Calculated properties

- amorphous Al2O3 surface with OH at an areal density of 7.2 nm⁻², surface Al atom (bonded to 4 O, and to C of the adsorbate; 1.5 Å below the adsorbate-free surface's top heavy atom) beside reacted AlMe3 (split into C2H6Al (on O) and CH3 (on Al)), coverage = 0.90/nm2: r2SCAN ΔSCF on r2SCAN+rVV10 geometries (remark: its lab check passed, but had no case like this; one small patch, and a learned potential made the glass; the surface is metastable, as it has a lower form; other products may be lower) binding energy offset of the aluminum 2p3/2 photoemission peak from the substrate's own peak -0.26 eV, initial-state Al 2p3/2 chemical shift referenced to the substrate signal -0.29 eV, Al 2p3/2 XPS shift due to final-state effects, measured from the substrate's own peak 0.03 eV